Calculated properties

With r2SCAN+rVV10, we obtain for an F atom (no bond to the surface; accepting an H bond from O) of reacted NF3 (split into FNO (with O from the slab, with no bond to the surface) and 2 × F (on Hf)) on hydroxylated m-HfO$_{2}$($\bar{1}$11) surface with terminal OH, bridging OH and H$_{2}$O coverages of 2.3, 2.3 and 2.3 nm⁻² (coverage 0.76 per nm²) (remark: other products may be lower) a hydrogen-bond length from H to its acceptor (accepted from O) of 1.64 Å and a height above the adsorbate-free surface's top heavy atom of 1.5 Å.